Calculated properties

ZrTi2Nb6 [C2/m], (100) surface, 9.6 Å thick film by WC => calculated band gap 0.00 eV
Ca2AgIn [Pmma], (001) surface, 10.5 Å film by HSE06 hybrid DFT => calculated band gap 0.00 eV
ScCoC2 [P4/nmm], (100) surface, 5.0 Å thick film by r2SCAN meta-GGA => calculated band gap 0.00 eV
Mn4Pt2CuAg [C222] by r2SCAN meta-GGA (remark: not the ground state) => calculated band gap 0.00 eV